Calculated properties

PBEsol on rescaled r2SCAN geometries gives an unsupported 1.1-nm-thick nanosheet with (111) faces, made of Rh (space group Fm-3m, No. 225) (5 monolayers) (remark: functionals differ widely on its moments) a highest atom-resolved magnetic moment of 0.00 μB.